MgAl2O4(111) (Fd-3m)/Mg2SiO4(100) (Pnma) interface | r2SCAN+rVV10 | separation work: 3.04 J m⁻² | minimum distance across the interface d_min: 1.87 Å | interfacial dipole energy: 0.305 eV
MgHf2Ti2Hg4B4 (P-3m1) | PBEsol | K_0: 126 GPa
Ti(10-10) (P6_3/mmc)/In2Ge2O7(110) (C2/m) interface | r2SCAN+rVV10 | minimum distance across the interface d_min: 1.84 Å | interfacial dipole energy: -0.783 eV
Fm-3m MgO(100) on Fm-3m MgSe(100) | r2SCAN+rVV10 with HSE06 band edges | barrier height for holes going from MgO to MgSe: -1.57 eV | barrier height for electrons going from MgSe to MgO: 2.58 eV
P42/mnm RuO2(100) on Pnma MoO3(100) | r2SCAN+rVV10 with HSE06 band edges (remark: this method failed a lab check: a barrier's change between two metals on one substrate) | n-type Schottky barrier height: 0.285 eV | p-type Schottky barrier height: 2.92 eV
HfO2(110) (Pca2_1)/AlAs(110) (F-43m) heterojunction | r2SCAN+rVV10 with HSE06 band edges | barrier height for holes going from HfO2 to AlAs: -3.97 eV | barrier height for electrons going from AlAs to HfO2: 0.0922 eV
MgO(100) (Fm-3m)/LaOBr(001) (P4/nmm) interface | r2SCAN+rVV10 | separation work: 0.288 J m⁻² | minimum distance across the interface d_min: 3.06 Å | interfacial dipole energy: 0.208 eV
ZnSe(110) (F-43m)/Ba2MgWO6(110) (Fm-3m) interface | r2SCAN+rVV10 | separation work: 0.652 J m⁻² | minimum distance across the interface d_min: 1.96 Å | interfacial dipole energy: 1.14 eV
Ti3InN(100) (Pm-3m)/MgGeP2(001) (I-42d) interface | r2SCAN+rVV10 | minimum distance across the interface d_min: 2.34 Å
SiS2(010) (Ibam)/CaF2(110) (Fm-3m) interface | r2SCAN+rVV10 | separation work: 0.216 J m⁻² | minimum distance across the interface d_min: 3.08 Å | interfacial dipole energy: 0.0751 eV
YAlO3(110) (Pnma)/Ga2O3(10-11) (R-3c) heterojunction, lattice match 3 | r2SCAN+rVV10 with HSE06 band edges | barrier height for holes going from YAlO3 to Ga2O3: 0.531 eV | barrier height for electrons going from Ga2O3 to YAlO3: 3.25 eV
La4Ti3O12(10-14) (R-3)/BaTiO3(100) (Amm2) heterojunction | r2SCAN+rVV10 with HSE06 band edges | barrier height for holes going from La4Ti3O12 to BaTiO3: 0.0391 eV | barrier height for electrons going from BaTiO3 to La4Ti3O12: 1.02 eV